First-principles data

ZrPtSSe3 (P3m1) (+0.75% biaxial strain in the (0001) plane) was studied in r2SCAN+D3(BJ) (remark: without LO-TO splitting), where its highest zone-center phonon frequency equals 314 cm⁻¹.

Within r2SCAN meta-GGA, wurtzite aluminium phosphide (-1.6% biaxial strain in the (0001) plane) (remark: without LO-TO splitting) is found to have a highest zone-center phonon frequency of 454 cm⁻¹.

Within DFT (PBEsol), CdSiPBi (No. 24) (-1.2% uniaxial strain along [010]) is found to have a lowest optical phonon at the zone centre (negative if imaginary) of 28.73 cm⁻¹.

InKSi₂O₆ (No. 15) was studied in AK13, where its calculated band gap equals 4.99 eV.

TaAu2 (P63/mmc) was studied in PET-OMat-S (machine-learned potential), where its volume equals 17.9 Å³ per atom.

Within PBEsol+D3(BJ), Cd₂Si₂Bi₃Sb (No. 5) is found to have a formation energy of 0.27 eV per atom.

Within PET-OMAD-S+D3(BJ) (machine-learned potential), Al₂GaInSb₄ (No. 115) (at 2 GPa) (remark: without LO-TO splitting) is found to have a highest zone-center phonon frequency of 346 cm⁻¹.

Sr₂SnO₄ (strontium orthostannate) (No. 64) (-3% biaxial strain in the (100) plane) was studied in rigid-ion Morse (force field) (remark: doubtful; without LO-TO splitting), where its highest zone-center phonon frequency equals 798 cm⁻¹.

Al₂PdHf (No. 123) (on the lattice of HfPdGa2) was studied in HISS, where its density of states within about 0.2 eV of the Fermi level equals 0.306 states/eV per atom and its mean Fermi velocity equals 8.110 10⁵ m/s.

Zn₂Be₂TeSe₃ (No. 6) (-1% biaxial strain in the (100) plane) was studied in r2SCAN+SOC, where its energy relative to the unstrained cell equals 1.996 meV/atom and its mean in-plane stress, positive in tension equals -1.530 GPa.

AlGa₄TlP₆ (No. 156) was studied in DFT-LDA, where its formation energy equals -0.31 eV per atom.

AlGa₃As₂P₂ (No. 25) was studied in PET-OMat-S (machine-learned potential), where its mean lattice thermal conductivity at 300 K equals 27.82 W/(m K) and its mean lattice thermal conductivity at 300 K with a single isotope of each element equals 28.35 W/(m K).

IrCdRbI₂Br₂Cl₂ (No. 1) was studied in HSE06 hybrid DFT, where its volume equals 35.6 Å³ per atom.

Sn₃HfO₈ (No. 115) (-1.5% uniaxial strain along [001]) was studied in SevenNet-l3i5+D3(BJ) (machine-learned potential), where its volume equals 13.9 Å³ per atom.

Mg2SeS (Pmc21) was studied in PET-OMat-S (machine-learned potential), where its energy of mixing from MgSe and MgS in the P63mc structure equals 4.658 meV/atom.

Within DFT-LDA, Cs2H2FI3 (Fmm2) is found to have a formation energy of -1.43 eV per atom.